First-principles data

GGA-PBE run on LuPtB (space group No. 62) finished: magnetic moment = 0.00 μB per atom
r2SCAN+rVV10 run on zirconium nitride fluoride (space group No. 166) finished: D_calc = 5.89 g/cm^3, cohesion energy = 6.75 eV atom⁻¹
r²SCAN run on dicalcium nitride (space group No. 164) finished: r2SCAN resistivity of a square wire of width 8 nm at 300 K = 25.5 uOhm cm
r²SCAN run on SnP (space group I4mm) finished: D_calc = 5.55 g/cm^3, cohesion energy = 3.33 eV atom⁻¹, density of states at the Fermi energy = 0.24 per eV per atom [lab value: density 5.68 g/cm³ (GeP type, tetragonal, high-pressure phase quenched to ambient, powder X-ray diffraction)]
r2SCAN+rVV10 run on ScGaN2 (space group No. 26) finished: magnetic moment = 0.00 μB per atom
GGA-PBEsol run on cesium lead fluoride (space group No. 46) finished: E_form = -2.49 eV atom⁻¹
r2SCAN+rVV10 run on matlockite (PbClF) (space group P4/nmm) finished: magnetic moment = 0.00 μB per atom
r²SCAN run on CdReCO6 (space group P-1) finished: D_calc = 4.23 g/cm^3, cohesion energy = 5.23 eV atom⁻¹
LDA run on RePtB (space group No. 166) finished: absorption length at 30.4 nm (TDDFT) = 16.4 nm, absorption length at 58.4 nm (TDDFT) = 4.4 nm, TDDFT reflectance at 30.4 nm = 1.1 %, TDDFT reflectance at 58.4 nm = 35.6 %
r²SCAN run on Co2AsO6 (space group No. 149) finished: magnetic moment = 0.56 μB per atom
r2SCAN, from the optical spectrum run on Sr3MnN3 (space group No. 176), wavelength: 800, thickness: 10 finished: Drude plasma frequency = 1.63 eV
GGA-PBEsol run on Ta2ReTc (space group Fm-3m) finished: ρ(300 K) for 8 nm × 8 nm wire = 20.3 uOhm cm